Computed values

Crystal, Space group, System, Method, Remark, Result
diamond cubic Si, Fd-3m, "Ge on Si's site next to Pt on Si's site, net spin 0 μB at charge 0 and 1 μB at charge -1", r²SCAN, the spin is unsure; the pair isn't bound at some charges; such values missed their lab check, "energy released on relaxing charge state 0 from the equilibrium geometry of charge state -1 to its own 0.12 eV; Huang–Rhys factor in charge state 0, starting from the geometry of charge state -1 8.7; effective vibrational energy ħΩ of the charge 0 state along the 0/-1 configuration coordinate 14 meV; energy released on relaxing charge state -1 from the equilibrium geometry of charge state 0 to its own 0.10 eV; Huang–Rhys factor in charge state -1, starting from the geometry of charge state 0 9.7; effective vibrational energy ħΩ of the charge -1 state along the 0/-1 configuration coordinate 11 meV"
wurtzite GaN, P63mc, "In on Ga's site next to interstitial N, net spin 1 μB at charge 0 and 0 μB at charge -1", r²SCAN, the pair isn't bound at some charges; such values missed their lab check, "energy released on relaxing charge state 0 from the equilibrium geometry of charge state -1 to its own 0.79 eV; Huang–Rhys factor in charge state 0, starting from the geometry of charge state -1 23; effective vibrational energy ħΩ of the charge 0 state along the 0/-1 configuration coordinate 31 meV; energy released on relaxing charge state -1 from the equilibrium geometry of charge state 0 to its own 0.80 eV; Huang–Rhys factor in charge state -1, starting from the geometry of charge state 0 20; effective vibrational energy ħΩ of the charge -1 state along the 0/-1 configuration coordinate 35 meV"
alpha-quartz SiO2, -, "zirconium–zirconium complex (ZrSi–ZrSi), net spin moment: 1 μB for charge +1, 0 μB for charge 0", r²SCAN, it has rearranged away from the named sites; the pair isn't bound at some charges; from an extrapolated curve; such values missed their lab check, "energy released on relaxing charge state +1 from the equilibrium geometry of charge state 0 to its own 1.50 eV; Huang–Rhys factor in charge state +1, starting from the geometry of charge state 0 65"
monoclinic HfO2, P21/c, "Lu on Hf's site next to Lu on Hf's site, net spin 1 μB at charge -1 and 0 μB at charge -2, in a metastable form at charge -1", HISS, one charge is never the lowest (negative U); the pair isn't bound at some charges; from an extrapolated curve; such values missed their lab check, "energy released on relaxing charge state -1 from the equilibrium geometry of charge state -2 to its own 1.31 eV; Huang–Rhys factor in charge state -1, starting from the geometry of charge state -2 44"
hexagonal La2O3, -, "chromium incorporated on the lanthanum sublattice (CrLa), net spin moment: 1 μB for charge +2, 2 μB for charge +1", HISS, such values missed their lab check, "energy released on relaxing charge state +2 from the equilibrium geometry of charge state +1 to its own 1.34 eV; Huang–Rhys factor in charge state +2, starting from the geometry of charge state +1 35; effective vibrational energy ħΩ of the charge +2 state along the +2/+1 configuration coordinate 35 meV; energy released on relaxing charge state +1 from the equilibrium geometry of charge state +2 to its own 1.39 eV; Huang–Rhys factor in charge state +1, starting from the geometry of charge state +2 36; effective vibrational energy ħΩ of the charge +1 state along the +2/+1 configuration coordinate 35 meV"
monoclinic ZrO2, "P21/c, No. 14", "fluorine incorporated on the oxygen sublattice (FO), O site, CN = 3 (Zr), d_avg = 2.09 Å, M = 0 μB (q = +1), 1 μB (q = 0)", HSE, from an extrapolated curve; such values missed their lab check, "energy released on relaxing charge state 0 from the equilibrium geometry of charge state +1 to its own 0.58 eV; Huang–Rhys factor in charge state 0, starting from the geometry of charge state +1 12"
zinc blende GaAs, "F-43m, No. 216", "rhodium incorporated on the gallium sublattice (RhGa), net spin moment: 2 μB for charge 0, 3 μB for charge -1", HISS, the spin is unsure; such values missed their lab check, "energy released on relaxing charge state 0 from the equilibrium geometry of charge state -1 to its own 0.17 eV; Huang–Rhys factor in charge state 0, starting from the geometry of charge state -1 11; effective vibrational energy ħΩ of the charge 0 state along the 0/-1 configuration coordinate 15 meV; energy released on relaxing charge state -1 from the equilibrium geometry of charge state 0 to its own 0.18 eV; Huang–Rhys factor in charge state -1, starting from the geometry of charge state 0 11; effective vibrational energy ħΩ of the charge -1 state along the 0/-1 configuration coordinate 15 meV"
wurtzite ZnO, "P63mc, No. 186", "chromium incorporated on the zinc sublattice (CrZn), net spin moment: 2 μB for charge +2, 3 μB for charge +1", HSE, from an extrapolated curve; such values missed their lab check, "energy released on relaxing charge state +1 from the equilibrium geometry of charge state +2 to its own 1.30 eV; Huang–Rhys factor in charge state +1, starting from the geometry of charge state +2 29"